The (20$\bar{1}$) face of Rh$_2$Sr$_2$Sb (C2/c) was studied in r2SCAN+rVV10, where its work function φ equals 3.12 eV. The (010) surface of Y2SiS (Cmcm) was studied in DFT-r2SCAN, where its work function φ equals 2.78 eV. The (111) face of one-dimensional long-period superstructure Cu$_3$Pd (P4/mmm) was studied in DFT-r2SCAN, where its work function φ equals 4.45 eV. Within r2SCAN+rVV10, the (110) face of Hf$_4$O (Cmce) is found to have a work function φ of 3.83 eV. The (010) face of Th$_5$AsS$_4$ (Immm) was studied in DFT-PBEsol, where its work function φ equals 2.46 eV. A (116) slab of Mn2Si2Sm (I4/mmm) was studied in DFT-r2SCAN, where its work function φ equals 3.91 eV. Within DFT-r2SCAN, the (010) surface of Sc12Cu5In (Immm) is found to have a work function φ of 3.04 eV. The (211) face of TlTh$_2$ (I4/mcm) was studied in DFT-PBEsol, where its work function φ equals 3.66 eV. Within DFT-r2SCAN, the (010) face of Ru$_2$Lu$_7$S$_2$ (Imm2) is found to have a work function φ of 3.29 eV. The (01$\bar{1}$8) face of Ti$_5$Si$_2$C$_3$ MAX phase was studied in DFT-r2SCAN, where its work function φ equals 3.44 eV. Within r2SCAN+rVV10, the (100) face of AgSbTe (C2/m) is found to have a work function φ of 4.59 eV. Within DFT-r2SCAN, the (10$\bar{1}$0) face of PbZr$_2$N (P6$_3$/mmc) is found to have a work function φ of 3.27 eV. Within DFT-r2SCAN, the (110) face of Pb$_4$Y$_5$ (Cmce) is found to have a work function φ of 3.30 eV. The (102) face of Al$_4$FePu (Pmma) was studied in DFT-r2SCAN, where its work function φ equals 3.79 eV. The (111) face of OsGd$_2$ (Fm$\bar{3}$m) was studied in r2SCAN+rVV10, where its work function φ equals 2.88 eV. Within DFT-r2SCAN, the (10$\bar{1}$1) face of LuLaO$_2$ (R$\bar{3}$m) is found to have a work function φ of 2.84 eV. The (40$\bar{3}$) face of Nb$_4$Rh$_2$PdSe$_{12}$ (C2/m) was studied in r2SCAN+rVV10, where its work function φ equals 5.42 eV. Within DFT-r2SCAN, the (11$\bar{2}$1) face of Au$_2$Nb (P6/mmm) is found to have a work function φ of 4.26 eV. The (130) face of TaTiN (Cmmm) was studied in DFT-r2SCAN, where its work function φ equals 4.16 eV. The (10$\bar{1}$0) face of InHf$_2$N (P6$_3$/mmc) was studied in DFT-r2SCAN, where its work function φ equals 3.71 eV. Within DFT-r2SCAN, the (1$\bar{1}$0) face of Al$_4$W$_{11}$ (P$\bar{1}$) is found to have a work function φ of 4.48 eV. The (0001) face of divanadium carbide (V$_2$C) (P$\bar{3}$m1) was studied in DFT-PBEsol, where its work function φ equals 4.75 eV. The (11$\bar{2}$2) face of Ti$_2$Zr$_3$Si$_3$ (P6$_3$/mcm) was studied in DFT-PBEsol, where its work function φ equals 3.80 eV. Within r2SCAN+rVV10, the (20$\bar{2}$1) face of NiAs-type vanadium phosphide is found to have a work function φ of 4.86 eV.